According to r2SCAN+rVV10, a surface Ir atom (bonded to 9 Ir, and to I of the adsorbate; level with the adsorbate-free surface's top heavy atom; one of 6 alike) beside reacted SiH2I2 (split into SiH (on Ir), H (on Ir) and 2 × I (on Ir)) on clean Ir(111) (coverage 0.98 × 10¹⁴ cm⁻²) (remark: other products may be lower) has a smallest bonded Ir–Ir distance of 2.65 Å, a longest Ir–Ir bond length of 2.77 Å and a bond length between surface Ir and adsorbate I of 2.70 Å.
At the r2SCAN + Landauer transport level, cobalt replacing ruthenium at a Σ5 (310)[001] symmetrical tilt boundary in CsCl-structured RuAl (3.55 solute atoms/nm²) (remark: this method missed its lab check on pure metals' clean boundaries; what a magnetic solute adds depends strongly on the functional; may not be converged) shows a spin-up channel area-specific resistance of 4.62 fΩ m² and a RA_↓ of 3.83 fΩ m².
At the r²SCAN level, substitutional Cl on Si sites at the Σ11 (113)[1-10] symmetric tilt grain boundary of fluorite-type CoSi2 (one segregated atom for every 0.94 nm² of boundary) (remark: not checked against measurements; may not be fully relaxed) shows an impurity segregation energy at the most favourable site with respect to a substitutional lattice site in bulk CoSi2 (negative = exothermic) of -1.25 eV.
At the PBEsol on HSE06 geometries level, a Ga self-interstitial in Ga1 In1 O4 Zn1 (P2/m) (Ga and Zn ordered in rows, charge +2, spin 1/2, about Cs symmetry, nucleus: In with 4 O at 2.07 to 2.12 Å, 2 Ga at 2.47 to 2.92 Å and 2 Zn at 2.89 Å, part of the defect and with the most spin) (remark: this charge is never the stable one) shows a ¹¹⁵In nuclear quadrupole coupling constant of -95.2 MHz and a N↑ − N↓ in the atom's Voronoi cell of 0.139 electrons.
According to r2SCAN + transition-state theory with r2SCAN vibrations, Co1 Si1 (P213) (0.2 at.% Si-rich) (remark: this method missed its lab check on diffusion in compounds; a lower path may exist) has a local Arrhenius slope at 300 °C, as an activation energy, of the net-transport (not tracer) diffusivity of Co of 3.33 eV, a base-10 logarithm of the net-transport diffusion coefficient of cobalt, as distinct from its tracer value, in cm²/s at 100 °C of -47.3, a base-10 logarithm of the net-transport diffusion coefficient of cobalt, as distinct from its tracer value, in cm²/s at 300 °C of -31.6, a base-10 logarithm of the net-transport diffusion coefficient of cobalt, as distinct from its tracer value, in cm²/s at 400 °C of -27.3, a pre-exponential factor of the net-transport (not tracer) diffusion coefficient of Co of 0.005 cm²/s and a Va of D_Co (net-transport diffusivity, not tracer) of 0.58 atomic volumes.
According to ωB97M-V//ωB97X-D3(BJ), gaseous Rh(SiH3)Cl2 has a multiplicity of the electronic ground state of 3.
At the rev-vdW-DF2//r2SCAN+rVV10 level, SiF2 on the 2×1 reconstructed Si(100) surface terminated by one Cl per dimer atom (coverage 0.85 per nm², reacted: SiF2Cl (with Cl from the surface, on Si)) (remark: not checked against measurements; other products may be lower) shows a reactive adsorption energy relative to the gas-phase molecule (negative = exothermic) of -1.49 eV.
At the ωB97M-V//ωB97X-D3(BJ) level, the gas-phase silylation TiCl4 + Si2Cl6 → Ti(SiCl3)Cl3 + SiCl4 (remark: not checked against measurements) shows a H(products) − H(reactants) at 298 K of 50.9 kJ/mol, a free enthalpy of reaction ΔrG at 100 °C and 1 bar of 49.3 kJ/mol, a free enthalpy of reaction ΔrG at 200 °C and 1 bar of 49.4 kJ/mol, a free enthalpy of reaction ΔrG at 300 °C and 1 bar of 49.6 kJ/mol and a free enthalpy of reaction ΔrG at 400 °C and 1 bar of 49.8 kJ/mol.
According to r2SCAN+rVV10, the reaction MoO2Cl* + H2 → MoHOCl(OH)* on amorphous WO3 with 4.1 OH per nm² (a model of tungsten's native oxide), carrying the product of O-H* + MoO2Cl2 → O-MoO2Cl* + HCl (1.46 nm² supercell) (remark: not checked against measurements; one patch of a glass that a learned potential made; the precursor's own reaction is doubtful) has an activation barrier relative to the adsorbed state of 1.78 eV, an apparent activation energy relative to the separated reactants of 1.75 eV and a reaction energy to the adsorbed products, relative to the separated reactants of 0.58 eV.
At the RPBE-D3(0) on r2SCAN+rVV10 geometries level, N/graphene (one N atom, pristine free-standing sheet) (where it comes down on the surface) shows a total spin moment Ms of 1 Bohr magnetons.
At the harmonic transition-state theory on RPBE//rev-vdW-DF2 level, the reaction Ru(C6H6)(tmm)* → Ru(C6H6)* + tmm* on Ru(0001) (tmm: trimethylenemethane) (remark: the path may rise further; only an estimate, as no saddle converged; the reactant is unbound in this method, so this means little) shows a lg(k_fwd/s⁻¹) at 200 °C of -12.6, a lg(k_fwd/s⁻¹) at 300 °C of -8.3 and a lg(k_fwd/s⁻¹) at 400 °C of -5.3.
According to r2SCAN+rVV10//rev-vdW-DF2, the reaction Ir(EtCp)* + H* → Ir* + EtCpH* on Al/Ir-terminated IrAl(110) (EtCpH: 1-ethylcyclopentadiene) (remark: the same calculation in rev-vdW-DF2 missed its lab check; a much lower path may exist; DFT didn't follow the whole path) has an activation energy Ea (reference: reactants adsorbed separately) of 2.30 eV.
At the transition-state theory on r2SCAN+rVV10 (no better than guessing on published processes) level, the initial uptake of HfCl4 after the inhibitor p-toluidine (100 Pa; a layer with a one-molecule gap in each cell wherever it stays) on bare W(110) versus amorphous SiO2 with 4.1 OH per nm² (precursor at 10 Pa) (remark: this method missed its lab check on sticking probabilities; first steps on ideal surfaces, not a film's selectivity; one patch of a glass that a learned potential made; the slab has a lower form; this approach missed its lab check on selectivity; uptake on W(110) may be too high) shows a log10 of the W(110)/SiO2 uptake rate ratio at 150 °C of 0.0, a log10 of the W(110)/SiO2 uptake rate ratio at 250 °C of 0.0 and a log10 of the W(110)/SiO2 uptake rate ratio at 350 °C of 0.0.
At the harmonic transition-state theory on RPBE//rev-vdW-DF2 level, the step from cyclo[C(CHCH)CHCHCHCH]* and O* (initial state) to cyclo[C(CCH)CHCHCHCH]* and OH* (final state) on the Mo(110) facet shows a log10 k_fwd (s⁻¹ per site, unit coverages) at 200 °C of -5.7, a log10 k_fwd (s⁻¹ per site, unit coverages) at 300 °C of -2.4, a log10 k_fwd (s⁻¹ per site, unit coverages) at 400 °C of 0.0 and a 300 °C reverse rate constant per site at unit coverages, log10(k/s⁻¹) of 3.9.
At the r2SCAN+rVV10 on r2SCAN geometries level, one extra Ca atom in 7% F fluorosilicate glass (SiOF) (midgap Fermi level) (remark: not checked against measurements; the glass is a bond-switching model) shows a thermodynamically stable charge state of 2 e.
According to transition-state theory on ωB97M-V//r2SCAN+rVV10 with a CCSD(T) cluster correction, the etch step (*Ge)2Ge(OH)2 + H2O(g) → (*Ge)Ge(OH)3 + *GeH (H2O breaking the Ge-Ge back bond; once the site has reacted with 1 H2O) on Si0.5Ge0.5(100)-(2×1), with one H on each dimer atom (1.22 nm² cell) (remark: r2SCAN+rVV10 missed its lab check on barriers; one random arrangement of the alloy) has a log10 of the rate per vacant site in s⁻¹ for barrier crossing from the gas phase, 1 Torr and 25 °C of -18.6, a log10 of the rate per vacant site in s⁻¹ for barrier crossing from the gas phase, 1 Torr and 250 °C of -9.5, a log10 of the rate per vacant site in s⁻¹ for barrier crossing from the gas phase, 1 Torr and 600 °C of -4.6, a log10 k (k in s⁻¹) at 25 °C, starting from the adsorbed state of -14.6, a log10 k (k in s⁻¹) at 250 °C, starting from the adsorbed state of -2.8 and a log10 k (k in s⁻¹) at 600 °C, starting from the adsorbed state of 3.5.
At the PBE0-D3(BJ)//ωB97X-D3(BJ) level, the reactant-side complex (gas-phase ligand exchange, MoI4 + SiH2Cl2 → MoClI3 + SiH2ClI) (triplet state) (remark: not checked against measurements) shows an enthalpy relative to the separated reactants at 298 K of -12.5 kJ/mol.
According to transition-state theory on HSE06-D3(BJ)//r2SCAN+rVV10, the reaction Ru(tmm)(CO)3 → Ru(tmm)(CO)2* + CO (Ru(tmm)(CO)3 = tricarbonyl(trimethylenemethane)ruthenium) at a full inhibitor layer of benzenethiol (bound by PhSH + NH2* → C6H5S* + NH3; 3.4 per nm²), less one molecule per cell, on amorphous Si3N4 with 4.3 NH2 and 4.3 NH per 100 Å² of surface (supercell area 1.16 nm², p_gas = 10 Pa) (remark: not checked against measurements; an unconfirmed saddle; its edge-sharing tetrahedra may be unusually reactive; one patch of a glass that a learned potential made; the slab has a lower form; with estimated vibrations) has a log k (base 10, k in s⁻¹) for the surface reaction from the adsorbed state at 250 °C of -9.1.
According to rev-vdW-DF2, pseudomorphic Fe/Rh(100) (remark: the same calculation in r2SCAN+rVV10 missed its lab check on wetting) has a ΔE per atom for adding monolayer 1 from unstrained bulk metal (< 0 for wetting) of 0.08 eV, an incremental formation energy per atom of layer 2 vs. unstrained bulk metal of 0.07 eV, an incremental formation energy per atom of layer 3 vs. unstrained bulk metal of 0.02 eV, a formation energy of the first monolayer per unit area, from the bulk metal and the bare substrate of 0.17 J m⁻², an average energy per atom to desorb the whole first monolayer as free atoms of 4.96 eV and an energy per atom to bury the first monolayer beneath the top substrate layer of -0.24 eV.
At the ωB97M-V//ωB97X-D3(BJ) level, gaseous GaF2Cl (name: chlorodifluorogallium) (remark: not checked against measurements) shows an adiabatic IP of 12.20 eV, a vertical electron affinity of 0.53 eV, an AEA of 1.87 eV and a vertical detachment energy of the anion of 3.22 eV.
At the r2SCAN+rVV10 level, (diisopropylamino)silane adsorbed on a full inhibitor layer of aniline (bound by aniline → C6H6N* + ½ H2; 5.4 per nm²), less one molecule per cell, on clean Cu(111) (1.48 nm² supercell) shows a minimum molecule–inhibitor H–H distance of 2.11 Å, a precursor Si height above the top non-hydrogen atom of the undisturbed layer of 5.6 Å and a net Bader charge of the adsorbed molecule of -0.01 e.
According to r2SCAN+rVV10, wurtzite GaN with Mg on 8.33% of the cation sites and Hf on 8.33% of the cation sites (stress-free, one quasi-random Ga40Mg4Hf4N48 cell) (remark: not checked against measurements) has a kt^2 of 4.4 %.
According to PBEsol ΔSCF on r2SCAN+rVV10 geometries, a surface Co atom (bonded to 9 Co, and to Mo of the adsorbate; 0.1 Å below the adsorbate-free surface's top heavy atom) beside reacted MoOCl4 (split into Cl2MoO (on Co) and 2 × Cl (on Co)) on clean Co(0001) (coverage 1.19 × 10¹⁴ cm⁻²) (remark: its lab check passed, but had no case like this; its calibration, in a metal, may not carry over; other products may be lower; about the mean of a spin-split line) has a Co 2p3/2 core-level binding energy (CLBE, Fermi-level reference, aligned to one measured peak) of 778.66 eV.
According to rev-vdW-DF2, NbCl5 (C2/m) (remark: has imaginary modes) has an ω_max (no LO–TO splitting) of 417 1/cm, a ZPE of 0.033 eV atom⁻¹ and a phonon entropy at 298 K per mole of formula units of 216.6 J/(mol K).
At the r²SCAN level, a Ga atom (bonded to 4 O; 3.26 Å from the defect) at interstitial H (charge -1; as a hydroxyl; nearest metals Ga at 2.4 Å, Zn at 2.4 Å, Ga at 2.7 Å, Ga at 2.8 Å and Ga at 2.8 Å) in amorphous Ga-Zn oxide (Ga:Zn = 1:1) (remark: such values missed their lab check; a learned potential made the glass; metals trap two of the electrons, and in HSE06 such forms are almost never as stable as charge +1; includes a lasting rearrangement of the glass) shows a C_Q (e²qQ/h) of ⁷¹Ga of 12.1 MHz and an asymmetry parameter of the nuclear quadrupole interaction of 0.13.
At the ωB97M-V without VV10//ωB97X-D3(BJ) level, gaseous MoOClBr (name: bromochlorooxomolybdenum) (remark: not checked against measurements) shows an α_iso (static, electronic) of 11.5 Å³.
According to PBEsol, polar o-Hf0.5Zr0.5O2 with 6.25% of the cations replaced by Ce ((111) film, -2% biaxial strain, one Hf15Zr15Ce2O64 SQS) (remark: not checked against measurements) has a calculated electronic band gap (counting any defect levels) of 2.17 eV.
At the ωB97M-V//ωB97X-D3(BJ) level, the gas-phase EI fragmentation CFBr2 + e⁻ → [CBr2]⁺ + F + 2e⁻ (remark: not checked against measurements) shows a 0 K thermochemical limit for the reaction of 13.05 eV.
At the r²SCAN level, an O atom (bonded to 4 In; 3.75 Å from the defect) at an O vacancy (charge 0; the missing O was bonded to 3 In and 1 Ga; nearest metals Ga at 1.5 Å, In at 1.8 Å, In at 2.4 Å, In at 3.3 Å and Ga at 3.3 Å) in indium gallium oxide (amorphous, 3 In per 1 Ga) (remark: not checked against measurements; a learned potential made the glass; with the core hole its sign may differ) shows an initial-state ΔBE(O 1s) vs. the O mean in the defect-free film of -0.24 eV and an O 1s binding energy shift in the initial-state approximation, relative to the same atom without the defect of 0.07 eV.
At the rev-vdW-DF2 level, an adlayer of NH3 on Si-terminated Mo5Si3(110) (1.01 nm² cell) (remark: a forced packing, past saturation) shows a Φ at 6.0 adsorbates per nm² of 2.17 eV and an average net Bader charge on each adsorbate at 6.0 nm^-2 of -0.10 e.
At the r²SCAN level, an interstitial H atom in sapphire (Al2O3) (spin state with total moment 1 μB for defect charge 0 and 0 μB for defect charge -1) (remark: one charge is never the lowest (negative U); such values missed their lab check) shows a Franck–Condon energy EFC in final charge state 0, from the ground-state geometry of initial charge state -1 of 2.38 eV, a S (q = 0, from the q = -1 geometry) of 41, a ħω_eff, charge state q = 0, along the 0/-1 configuration coordinate of 53 meV, a Franck–Condon energy EFC in final charge state -1, from the ground-state geometry of initial charge state 0 of 2.36 eV, a S (q = -1, from the q = 0 geometry) of 40 and a ħω_eff, charge state q = -1, along the 0/-1 configuration coordinate of 55 meV.
According to RPBE//rev-vdW-DF2, the elementary step *SiBrCl3 → *SiCl3 + *Br on the Si/Ti-terminated (131) facet of TiSi2 (C54 structure, a < b < c) (remark: no saddle was found on the path; the reactant is unbound in this method, so this means little; the top lies below the separated reactants or products) has a ΔE_max of the proposed path vs. adsorbed reactant of -0.01 eV.